DFT results

DFT (r2SCAN) predicts that the Pb(In) defect in ordered In0.5Al0.5P [P-4m2, no. 115] has a Q_Bader(Pb), q = +1 of 0.76 e, a Q_Bader(Pb), q = 0 of 0.71 e and a Q_Bader(Pb), q = -1 of 0.67 e.
DFT (r2SCAN) predicts that the Pb(C) defect in silicon carbodiimide nitride [Aea2, no. 41] has a Q_Bader(Pb), q = +1 of 1.30 e, a Q_Bader(Pb), q = 0 of 1.47 e, a Q_Bader(Pb), q = -1 of 1.17 e, a Q_Bader(Pb), q = -2 of 1.01 e and a Q_Bader(Pb), q = -3 of 0.92 e.